DFT results

formula	space group	case	method	remark	result
tetragonal LuPd5As	P4/mmm	-	r²SCAN	-	optical absorption per unit volume of a small spherical particle in water between 400 and 700 nm 16 μm²/μm³; optical absorption per unit volume of a small spherical particle in water between 700 and 1350 nm 2.5 μm²/μm³
orthorhombic K2HI2O6Cl	Pca21	-	r²SCAN	-	average volume per atom 17.7 A^3/atom
trigonal Y2H2Br3Cl	P3m1	-	r2SCAN+rVV10	-	number of electrons in occupied 4d states per Y atom 1.8; number of electrons in occupied 1s states per H atom 1.2; centroid of the occupied H 1s PDOS (E_VBM = 0) -2.23 eV; number of electrons in occupied 4p states per Br atom 5.3; centroid of the occupied Br 4p PDOS (E_VBM = 0) -2.00 eV; number of electrons in occupied 3p states per Cl atom 5.4
rhombohedral Ca2SnBr6	R-3m	-	r2SCAN+rVV10	-	density of states effective mass for electrons 0.76 m₀; effective conduction band density of states (300 K) 1.7e+19 cm^-3; CB1–CB2 separation 1.32 eV; m_h 3.0 m₀; valence-band density-of-states effective mass 8.8 m₀; N_v at 300 K 6.6e+20 cm^-3
Tb2SiI2	P-3m1	-	r2SCAN+rVV10	4f levels left out	distance to the convex hull 0.0 meV per atom; crystal density 6.12 g/cm3; heat of formation with spin-orbit effects included -1.331 eV/atom
tetragonal Ti5In2Al	I4/mmm	-	r²SCAN	-	average volume per atom 18.0 A^3/atom
orthorhombic GdMoB4	Pbam	-	r²SCAN	-	average volume per atom 10.7 A^3/atom
monoclinic KFe3Cl8	C2/m	-	r2SCAN+U+rVV10	-	Fe 3d PDOS at E_F (states/eV/Fe atom) 2.13; Cl 3p PDOS at E_F (states/eV/Cl atom) 0.18
tetragonal In2Ga2Ge	P4/mbm	-	r²SCAN	-	bare conduction-electron plasma energy E_p 6.96 eV; unscreened plasma energy (minimum over polarisation directions) 6.30 eV; energy of the lowest plasmon mode 12.58 eV; plasmonic FOM (−Re ε/Im ε) at 633 nm 1.5; solar absorptance of an opaque sample 14 %; T_vis of a 10 nm film 11 %
orthorhombic SmRu2CP	Cmcm	-	r²SCAN	-	maximum ρλ over the transport axes 43.5 ×10⁻¹⁶ Ω m²
orthorhombic Ba2MnS3F2	Pnma	-	r²SCAN	-	N_v at 300 K 3.6e+20 cm^-3; energy offset ΔE to the next same-spin valence band 0.00 eV; energy separation between the spin-up and spin-down valence-band maxima 0.94 eV
tetragonal La2Ir3AgAs4	P-4m2	-	r²SCAN	-	principal EFG component V_zz at the La site 2.79 ×10²¹ V/m²; η_Q(La) 0.16; magnitude of e²qQ/h at the La site 13.9 MHz; position of the highest-frequency peak in the lanthanum NQR spectrum 2.97 MHz; principal EFG component V_zz at the Ag site 1.55 ×10²¹ V/m²; η_Q(Ag) 0.00
Sr20Ta8O39	P1	-	r²SCAN	-	minimum tantalum–oxygen bond distance d_min 1.87 Å; minimum strontium–oxygen bond distance d_min 2.38 Å
monoclinic La6CoIn	C2/m	-	r²SCAN	-	CIELAB lightness 82; a* (CIELAB colour) 1; CIELAB b* 3; C* value in CIELAB color space 3
TiFe3C	Pm-3m	-	r²SCAN	-	site-resolved magnetic moment (Ti) -0.48 μ_B
orthorhombic La2Rh4IrB4	Fmmm	iridium-193 Mössbauer spectra	r²SCAN	-	isomer shift (IS) at the Ir site relative to Ir metal 0.47 mm/s